LaAgOSe in P4/nmm, -1% [001] uniaxial strain / HSE06 hybrid DFT (remark: without LO-TO splitting) / highest zone-center phonon: 439 cm⁻¹
InAl4P4As in R3m, +1% uniaxial strain along [1-100] / MACE-MPA-0 (machine-learned potential) / energy relative to the unstrained cell: 0.753 meV/atom / uniaxial stress, positive in tension: 1.087 GPa